a-Al₂O₃ with a surface OH coverage of 7.2 per nm², reaction O-H* + MoO2Cl2 → O-MoO2Cl* + HCl at a full inhibitor layer of benzenethiol (bound by PhSH + OH* → C6H5S* + H2O; 2.7 per nm²), less one molecule per cell,, A = 1.11 nm² per cell; r2SCAN+rVV10 (remark: one patch of a glass that a learned potential made; the slab has a lower form); Bader charge on the reacting O atom in the transition state: -1.37 e; Bader charge on the reacting H atom in the transition state: 0.48 e; Bader charge on the reacting Mo atom in the transition state: 2.56 e; Bader charge on the reacting Cl atom in the transition state: -0.53 e
Cu(111) clean surface, reaction RuCp2 → Ru(C5H5)* + C5H5* (dissociative adsorption), A = 0.88 nm² per surface cell; RPBE//r2SCAN+rVV10 (remark: r2SCAN+rVV10 missed its lab check on barriers; a higher saddle may lie on the way; the saddle covers only a later part of the step; the saddle covers only part of the step); surface reaction barrier from the adsorbed reactant, E_act: 2.23 eV; ETS relative to separated reactants: 2.68 eV; Eb,rev from an intermediate state: 0.84 eV; overall activation energy, largest rise from any state to a later one: 2.68 eV
H interstitial near the amorphous HfO₂/amorphous SiO₂ interface, d = 0.7 Å from interface 2 into a-SiO₂, bonding: 1 O (q = +1), 1 Hf (q = -1); HISS (remark: one site in one model; the H stays a proton, with its electrons on the stack's own atoms; its depth differs with its charge; the same calculation in HSE06 missed its lab check); spacing of the (q/q−1) and (q+1/q) charge transition levels, U_eff = ε(q/q−1) − ε(q+1/q), at q = 0: -3.19 eV
amorphous HfO2 between TiN(001) electrodes, O atom (bonded to 3 Hf at 2.15 to 2.21 Å and 1 Ti at 2.21 Å; 2.2 Å into the amorphous HfO2 from the electrode's outer plane) in a stack; r2SCAN ΔSCF (remark: atoms' shifts narrowly missed their lab check; one small model of the interface; the stack has a lower, rebuilt form; the shift's zero is unsure by a few tenths of an eV); O 1s core-level shift with respect to the mean binding energy in a-HfO₂ 3–5.5 Å from the metal: 0.10 eV
amorphous Si₃N₄ with 4.3×10¹⁴ cm⁻² NH₂ and 4.3×10¹⁴ cm⁻² NH, reaction N-H* + MoO2Cl2 → N-MoO2Cl* + HCl at a full inhibitor layer of trichloro(propyl)silane (bound by Si(nPr)Cl3 + H* → SiC3H7Cl2* + HCl; 2.6 per nm²), supercell area 1.16 nm², p_gas = 10 Pa; transition-state theory on HSE06-D3(BJ)//r2SCAN+rVV10 (remark: not checked against measurements; from a constrained structure, not a true saddle; its edge-sharing tetrahedra may be unusually reactive; one patch of a glass that a learned potential made; the products lie above the transition state; the slab has a lower form; with estimated vibrations); Arrhenius Ea of the reaction from the adsorbed state at 400 °C: 0.85 eV; log10 of the forward rate constant from the adsorbed state (s⁻¹) at 400 °C: 6.0; log10 of the fraction of impinging molecules that react at 400 °C: -6.6
the gas-phase ligand exchange MoO2Br2 + AlI3 → MoO2BrI + AlBrI2; PBE0-D3(BJ)//ωB97X-D3(BJ) (remark: not checked against measurements); ΔHr(T = 298 K): -4.5 kJ/mol
two-atom system of uncharged Y and Sn in free space, zero of energy at infinitely separated atoms, lowest electronic state obtained; scalar-relativistic MP2 (remark: not checked against measurements); pair interaction energy at an interatomic distance of 1.5 Å: 33.24 eV; pair interaction energy at an interatomic distance of 1.6 Å: 22.28 eV; pair interaction energy at an interatomic distance of 1.8 Å: 9.499 eV; pair interaction energy at an interatomic distance of 2 Å: 3.348 eV; pair interaction energy at an interatomic distance of 2.2 Å: 0.468 eV; pair interaction energy at an interatomic distance of 2.4 Å: -0.555 eV
4H-SiC (#186), Cr_Si, minimum-energy configuration at every charge state; DD-r2SCAN (remark: not checked against measurements); algebraically smallest eigenvalue of Pij, the elastic dipole tensor, in the +1 charge state with EF at the valence-band edge (positive if the crystal expands): -1.3 eV; elastic dipole P_mid (intermediate eigenvalue, positive for outward expansion of the crystal), charge +1, EF = VBM: 2.7 eV; highest principal component of the elastic dipole tensor, P_max (charge state +1, Fermi level at the valence band maximum, positive for expansion of the host): 3.9 eV
amorphous InGaZnO₄ quenched at 3 K/ps, Zn atom (bonded to 4 O and 1 H; to 4 O without the defect; 1.97 Å from the defect) at interstitial H (charge -1; as H on metal; nearest metals Zn at 1.8 Å, Zn at 2.0 Å, Ga at 2.0 Å, Ga at 2.8 Å and Zn at 3.1 Å); r²SCAN (remark: such values missed their lab check; a learned potential made the glass; usually not the lowest form at this charge; the sign means little, as η is near 1); ⁶⁷Zn quadrupole coupling C_Q (eQV_zz/h): 20.3 MHz; asymmetry ηQ of the quadrupole coupling tensor: 0.96
cubic diamond (C), Ge_C-v_C, minimum-energy configuration at every charge state; HSE; charge-state transition level (-1/-2) referenced to the VBM: 2.79 eV; pressure dependence of the (-1/-2) level above EV, d(ET − EV)/dP: 2 meV/GPa; linear pressure coefficient of E_CBM − ε(-1/-2): 3 meV/GPa
amorphous 5:1:6 indium-gallium-zinc oxide, O atom (bonded to 2 In and 2 Zn; 3.70 Å from the defect) at interstitial H (charge +1; as a hydroxyl; nearest metals In at 2.6 Å, In at 2.6 Å, In at 2.7 Å, In at 2.8 Å and Zn at 3.5 Å); r²SCAN (remark: such values missed their lab check; a learned potential made the glass; includes a lasting rearrangement of the glass); C_Q(¹⁷O): -1.78 MHz; asymmetry ηQ of the quadrupole coupling tensor: 0.27
one Li atom on free-standing graphene with a six-atom hole (one ring) whose 6 rim atoms each carry one F; RPBE on r2SCAN+rVV10 geometries (remark: the same calculation in r2SCAN+rVV10 missed its lab check); binding strength at the deepest site, measured from the isolated atom (positive if bound): 2.49 eV; energy of the lowest-energy site referenced to the adatom on the pristine sheet: -1.46 eV